DFT results

compound  space group  case  functional  remark  formation energy [eV]
ordered In0.5Al0.5Sb  P-4m2, #115  neutral In_Sb, 32-atom simulation cell, with respect to the elemental phases  LDA  doubtful: it includes the strain energy of another functional's geometry  1.81
Ga3AlN3As  P3m1, #156  neutral Vac_Ga (next to 4 N), 32-atom simulation cell, with respect to the elemental phases  LDA  doubtful: it includes the strain energy of another functional's geometry  1.79
ZrSnTe4  -  neutral Vac_Sn in a sheet, 36-atom simulation cell, with respect to the elemental phases  PBEsol  doubtful: it includes the strain energy of another functional's geometry  1.88
GeSiN2O  Cm, #8  neutral Vac_O (next to 2 Ge), 30-atom simulation cell, with respect to the elemental phases  PBEsol  doubtful: it includes the strain energy of another functional's geometry  3.06
ordered Ge1.5Si1.5N4  R3, #146  neutral Si_i, 28-atom simulation cell, with respect to the elemental phases  LAK  doubtful: it includes the strain energy of another functional's geometry  8.39
IGZO  Imma, #74  neutral Vac_O (next to 1 Ga, 2 In and 1 Zn), 28-atom simulation cell, with respect to the elemental phases  LDA  doubtful: it includes the strain energy of another functional's geometry  4.75
BaSrPt2As2  P-3m1, #164  neutral Vac_Pt, 24-atom simulation cell, with respect to the elemental phases  LDA  doubtful: it includes the strain energy of another functional's geometry  1.08
CaGa2P2  P63/mmc, #194  neutral H_i, 30-atom simulation cell, with respect to the elemental phases  PBE  -  1.52
Mg3In2SiO8  P1, #1  neutral Vac_In (site 1 of 2), 28-atom simulation cell, with respect to the elemental phases  MACE-MPA-0+D3(BJ) (machine-learned potential)  -  8.33
γ-cobalt(II) orthosilicate  -  neutral Vac_Co, 28-atom simulation cell, with respect to the elemental phases  r²SCAN  doubtful: it includes the strain energy of another functional's geometry  0.73
BaLiAgGeSe4  I-4, #82  neutral Li_i, 32-atom simulation cell, with respect to the elemental phases  PBEsol  -  -0.41
Mg2CdZnO4  Pmm2, #25  neutral Vac_O (site 2 of 4), 32-atom simulation cell, with respect to the elemental phases  SevenNet-l3i5+D3(BJ) (machine-learned potential)  -  5.20
PbFCl  Pmmn  neutral F interstitial, under -2% of biaxial strain in the (100) plane, 24-atom cell, from the pure elements  SevenNet-0 (machine-learned potential)  -  -0.64
Li2Sr2CTe  Pmn21, #31  neutral Vac_Li (11-fold site), 24-atom simulation cell, with respect to the elemental phases  revPBE  doubtful: it includes the strain energy of another functional's geometry  0.90
PbCdSnTe3  P3m1  neutral Sn-on-Te antisite (next to 3 Pb and 3 Sn), 24-atom cell, from the pure elements  r²SCAN  doubtful  1.69
ordered Mo0.5W0.5O3  P4mm, #99  neutral Vac_O (next to 1 Mo), 32-atom simulation cell, with respect to the elemental phases  PBE  -  2.85